Computed values

Q: What does PBEsol+DMFT give for Y2CoNiB2N2 (P-4m2)?
A: The largest persistent d-electron local moment in the paramagnet is 0.090 Bohr magnetons and the largest instantaneous d-electron local moment is 1.420 Bohr magnetons.

Q: What does PBEsol+DMFT give for the (110) facet of Mg3La4Co2 (P2/m) (thickness t = 9.9 Å)?
A: The largest persistent d-electron local moment in the paramagnet is 0.132 Bohr magnetons, the largest instantaneous d-electron local moment is 1.448 Bohr magnetons and the quasiparticle mass renormalization is 1.065.

Task: estimate the PBEsol+DMFT result for La4IrRh3Au2 (Cm).
Answer: largest persistent d-electron local moment in the paramagnet 0.056 Bohr magnetons, largest instantaneous d-electron local moment 1.192 Bohr magnetons and quasiparticle mass renormalization 1.044

Q: What does PBEsol+DMFT give for HfMnPd6 (P4/mmm)?
A: The largest persistent d-electron local moment in the paramagnet is 4.139 Bohr magnetons and the largest instantaneous d-electron local moment is 4.212 Bohr magnetons.

Task: estimate the PBEsol+DMFT result for the (110) facet of RhPt2Ni2Al5 (P4/mmm) (thickness t = 4.2 Å).
Answer: largest persistent d-electron local moment in the paramagnet 0.102 Bohr magnetons, largest instantaneous d-electron local moment 1.121 Bohr magnetons and quasiparticle mass renormalization 1.173

Task: estimate the PBEsol+DMFT result for a substitutional Si impurity at the Mg site (Si_Mg) (site 2 of 2) in β-MgMoO4 (1 out of 4).
Answer: largest persistent d-electron local moment in the paramagnet 0.786 Bohr magnetons and largest instantaneous d-electron local moment 1.642 Bohr magnetons

Q: What does PBEsol+DMFT give for a substitutional Hg impurity at the Tl site (Hg_Tl) in MgTl2CoF6 (Fm-3m) (1 out of 6)?
A: The largest persistent d-electron local moment in the paramagnet is 2.937 Bohr magnetons and the largest instantaneous d-electron local moment is 2.947 Bohr magnetons.

Q: What does PBEsol+DMFT give for Ti6VSb2 (P-62m)?
A: The largest persistent d-electron local moment in the paramagnet is 0.209 Bohr magnetons and the largest instantaneous d-electron local moment is 1.895 Bohr magnetons.

Task: estimate the PBEsol+DMFT result for a (100) film of Co3PtPd2 (about 11 Å thick (on the ordered crystal's own axes)).
Answer: largest persistent d-electron local moment in the paramagnet 1.822 Bohr magnetons and largest instantaneous d-electron local moment 1.969 Bohr magnetons

Q: What does PBEsol+DMFT give for a substitutional Mn impurity at the Hg site (Mn_Hg) in stannite-type Cu2HgSnTe4 (1 out of 4)?
A: The largest persistent d-electron local moment in the paramagnet is 4.796 Bohr magnetons and the largest instantaneous d-electron local moment is 4.819 Bohr magnetons.

Q: What does PBEsol+DMFT give for TiPtSi2 (Pmn21)?
A: The largest persistent d-electron local moment in the paramagnet is 0.114 Bohr magnetons, the largest instantaneous d-electron local moment is 1.647 Bohr magnetons and the quasiparticle mass renormalization is 1.104.

Task: estimate the PBEsol+DMFT result for the (10-10) facet of CrFe3Sb4 (P-3m1) (thickness t = 3.4 Å).
Answer: largest persistent d-electron local moment in the paramagnet 4.240 Bohr magnetons and largest instantaneous d-electron local moment 4.332 Bohr magnetons

Q: What does PBEsol+DMFT give for Nb substituting for La (site 1 of 2) in cubic La2O3 (Ia-3) (1 in 16)?
A: The largest persistent d-electron local moment in the paramagnet is 1.747 Bohr magnetons and the largest instantaneous d-electron local moment is 2.073 Bohr magnetons.

Task: estimate the PBEsol+DMFT result for a neutral missing O atom (v_O) (3-fold site) in FeB2O4 (C2/c) (28-atom host supercell) (remark: not the ground state).
Answer: largest persistent d-electron local moment in the paramagnet 3.885 Bohr magnetons and largest instantaneous d-electron local moment 3.900 Bohr magnetons

Task: estimate the PBEsol+DMFT result for the (110) facet of TaRuAu (I4mm) (thickness t = 7.0 Å).
Answer: largest persistent d-electron local moment in the paramagnet 0.139 Bohr magnetons, largest instantaneous d-electron local moment 1.518 Bohr magnetons and quasiparticle mass renormalization 1.099

Task: estimate the PBEsol+DMFT result for the (100) facet of Hf2CrSi2 (P4/mbm) (thickness t = 6.4 Å).
Answer: largest persistent d-electron local moment in the paramagnet 2.689 Bohr magnetons and largest instantaneous d-electron local moment 3.188 Bohr magnetons